{"compound": "cubic Fe11Rh2Pt3", "space_group": "No. 221", "method": "r²SCAN", "magnetization M [μB/atom]": 2.3}
{"compound": "trigonal Li2Yb8O9", "space_group": "No. 162", "method": "r²SCAN", "average volume per atom [Å³ per atom]": 13}
{"compound": "ReS2Br8", "space_group": "C2/m", "method": "r2SCAN+rVV10", "magnetization M [μB/atom]": 0.3}
{"compound": "tetragonal CaCu2Si2", "space_group": "No. 139", "method": "GGA-PBE", "volumetric mass density [g/cm^3]": 4.52, "energy relative to competing phases [meV atom⁻¹]": -50, "crystal binding energy relative to isolated atoms [eV/atom]": 4.02, "density of states at the Fermi level [per eV per atom]": 0.31}